{"compound": "KInPu2Cl8 (potassium indium plutonium chloride)", "space_group": "#10", "method": "r2SCAN+rVV10", "nearest neighbours (Pu–Cl) [Å]": 2.84, "nearest neighbours (K–Cl) [Å]": 3.14, "nearest neighbours (In–Cl) [Å]": 3.16}
{"compound": "LaVO4", "space_group": "I41/a", "method": "r2SCAN", "nearest neighbours (V–O) [Å]": 1.72, "nearest neighbours (La–O) [Å]": 2.52}
{"compound": "Ti5Ta5Si6 (titanium tantalum silicide)", "space_group": "#38", "method": "r2SCAN", "nearest neighbours (Ti–Ti) [Å]": 2.52, "nearest neighbours (Ta–Si) [Å]": 2.58, "nearest neighbours (Ti–Si) [Å]": 2.58}
{"compound": "LaYZn2Ga2 intermetallic", "space_group": "#156", "method": "r2SCAN", "nearest neighbours (Zn–Ga) [Å]": 2.59, "nearest neighbours (Y–Zn) [Å]": 2.96, "nearest neighbours (La–Ga) [Å]": 3.13}
{"compound": "MnPt2Al8 intermetallic", "space_group": "#71", "method": "r2SCAN", "nearest neighbours (Pt–Al) [Å]": 2.61, "nearest neighbours (Mn–Al) [Å]": 2.64}
{"compound": "Cs3VO(CO3)(O2)2", "space_group": "#8", "method": "r2SCAN", "nearest neighbours (C–O) [Å]": 1.26, "nearest neighbours (O–O) [Å]": 1.44, "nearest neighbours (V–O) [Å]": 1.63, "nearest neighbours (Cs–O) [Å]": 2.96}
{"compound": "Mg3Pd2As2 (magnesium palladium arsenide)", "space_group": "#57", "method": "r2SCAN", "nearest neighbours (Pd–As) [Å]": 2.50, "nearest neighbours (Mg–As) [Å]": 2.72}
{"compound": "RbWSbO6", "space_group": "#46", "method": "r2SCAN", "nearest neighbours (W–O) [Å]": 1.78, "nearest neighbours (Sb–O) [Å]": 1.96, "nearest neighbours (Rb–O) [Å]": 2.97}